DFT results

compound & case & functional & remark & net spin on the atom (in its Voronoi cell) [electrons] \\
\hline
c-silicon & Y$_\text{i}$ center, charge 0, spin 3/2, about Td symmetry, nucleus: Si with 4 Si at 2.30 to 2.35 Å, 4.86 Å from the atom with the most spin, mean of 4 alike & DD-PBE0 on HSE06 geometries & the ground state is unsure; probably depends on the cell's size & 0.014 \\